Sn-doped Al11Ga36In1N48
functional: VASP (PBEsol, Makov-Payne)
(+/−) CTL depth: -0.745 eV
effective correlation energy U_eff: 1.56 eV

C in Al17Ga31N48 at −0.5% strain
functional: HSE (32% exact exchange) with Kumagai-Oba charge correction
(+/−) CTL depth: 0.343 eV
effective correlation energy U_eff: 0.476 eV
Franck-Condon ionization energy: 1.63 eV

Al32Ga16N48:Sn at a strain of +2%
functional: VASP (PBEsol, Makov-Payne)
(+/−) CTL depth: -0.152 eV
Franck-Condon ionization energy: 0.999 eV

Al39Ga9N48:Se at a strain of +0.5%
functional: HSE (32% exact exchange) with Kumagai-Oba charge correction
(+/−) CTL depth: 0.142 eV
effective correlation energy U_eff: 0.214 eV
Franck-Condon ionization energy: 1.27 eV

S-doped Al40Ga8N48
functional: VASP (PBEsol, Makov-Payne)
(+/−) CTL depth: -0.374 eV
effective correlation energy U_eff: 0.854 eV

C in Al24Ga24N48
functional: VASP (PBEsol, Makov-Payne)
(+/−) CTL depth: -0.157 eV
effective correlation energy U_eff: 0.400 eV
Franck-Condon ionization energy: 1.04 eV

Ge-doped Al38Ga10N48
functional: our DFT code (r²SCAN, Freysoldt)
(+/−) CTL depth: 0.187 eV
effective correlation energy U_eff: -0.270 eV
Franck-Condon ionization energy: 1.81 eV

Al12Ga36N48:Ge at a strain of +1%
functional: HSE (32% exact exchange) with Kumagai-Oba charge correction
(+/−) CTL depth: -0.475 eV
Franck-Condon ionization energy: 1.30 eV

Al35Ga10B3N48:Si at a strain of +1%
functional: VASP (PBEsol, Makov-Payne)
(+/−) CTL depth: 0.0500 eV
Franck-Condon ionization energy: 1.82 eV

Sn in Al26Ga22N48
functional: VASP (PBEsol, Makov-Payne)
(+/−) CTL depth: -0.227 eV
effective correlation energy U_eff: 0.541 eV

Se-doped Al48N48
functional: VASP (PBEsol, Makov-Payne)
(+/−) CTL depth: -0.0913 eV
effective correlation energy U_eff: 0.359 eV
Franck-Condon ionization energy: 0.608 eV

C in Al34Ga6In8N48
functional: our DFT code (r²SCAN, Freysoldt)
(+/−) CTL depth: 0.331 eV
effective correlation energy U_eff: 0.714 eV
Franck-Condon ionization energy: 0.810 eV

Al38Ga6In4N48:Se at a strain of −1%
functional: VASP (PBEsol, Makov-Payne)
(+/−) CTL depth: -0.133 eV
effective correlation energy U_eff: 0.355 eV
Franck-Condon ionization energy: 0.706 eV

Al31Ga14In3N48:Sn at a strain of +2%
functional: HSE (32% exact exchange) with Kumagai-Oba charge correction
(+/−) CTL depth: 0.172 eV
effective correlation energy U_eff: -0.166 eV
Franck-Condon ionization energy: 1.68 eV

S-doped Al36Ga12N48
functional: our DFT code (r²SCAN, Freysoldt)
(+/−) CTL depth: -0.491 eV
effective correlation energy U_eff: 1.08 eV
Franck-Condon ionization energy: 0.171 eV

Al30Ga18N48:S at a strain of +1%
functional: VASP (PBEsol, Makov-Payne)
(+/−) CTL depth: -0.635 eV
effective correlation energy U_eff: 1.36 eV

Se in Al45Ga3N48
functional: HSE (32% exact exchange) with Kumagai-Oba charge correction
(+/−) CTL depth: 0.331 eV
Franck-Condon ionization energy: 1.25 eV

Al20Ga28N48:Sn at a strain of −1%
functional: VASP (PBEsol, Makov-Payne)
(+/−) CTL depth: -0.341 eV
effective correlation energy U_eff: 0.763 eV
Franck-Condon ionization energy: 0.976 eV

Ge in Al40Ga6In2N48
functional: our DFT code (r²SCAN, Freysoldt)
(+/−) CTL depth: 0.111 eV
effective correlation energy U_eff: -0.122 eV
Franck-Condon ionization energy: 1.71 eV

Sn-doped Al26Ga20B2N48
functional: VASP (PBEsol, Makov-Payne)
(+/−) CTL depth: -0.372 eV
effective correlation energy U_eff: 0.841 eV
Franck-Condon ionization energy: 0.891 eV

Al37Ga8In3N48:C at a strain of −1%
functional: VASP (PBEsol, Makov-Payne)
(+/−) CTL depth: 0.531 eV
Franck-Condon ionization energy: 0.973 eV

Ge-doped Al18Ga28In2N48
functional: VASP (PBEsol, Makov-Payne)
(+/−) CTL depth: -0.792 eV
effective correlation energy U_eff: 1.66 eV
Franck-Condon ionization energy: 0.871 eV

Al31Ga16B1N48:Se at a strain of −1%
functional: HSE (32% exact exchange) with Kumagai-Oba charge correction
(+/−) CTL depth: 0.492 eV
effective correlation energy U_eff: 0.111 eV
Franck-Condon ionization energy: 1.36 eV

O-doped Al43Ga3In2N48
functional: HSE (32% exact exchange) with Kumagai-Oba charge correction
(+/−) CTL depth: 0.223 eV
Franck-Condon ionization energy: 1.83 eV

Al40Ga6B2N48:S at a strain of −1.5%
functional: our DFT code (r²SCAN, Freysoldt)
(+/−) CTL depth: 0.282 eV
effective correlation energy U_eff: 0.287 eV

Al16Ga28In4N48:C at a strain of +2%
functional: HSE (32% exact exchange) with Kumagai-Oba charge correction
(+/−) CTL depth: 0.434 eV
effective correlation energy U_eff: 1.09 eV
Franck-Condon ionization energy: 0.747 eV

Al46In2N48:C at a strain of +2%
functional: HSE (32% exact exchange) with Kumagai-Oba charge correction
(+/−) CTL depth: 1.49 eV
effective correlation energy U_eff: 0.759 eV

Al33Ga13B2N48:C at a strain of −2%
functional: VASP (PBEsol, Makov-Payne)
(+/−) CTL depth: 0.356 eV
Franck-Condon ionization energy: 1.68 eV

Al17Ga29B2N48:C at a strain of −2%
functional: our DFT code (r²SCAN, Freysoldt)
(+/−) CTL depth: 0.107 eV
effective correlation energy U_eff: 0.0466 eV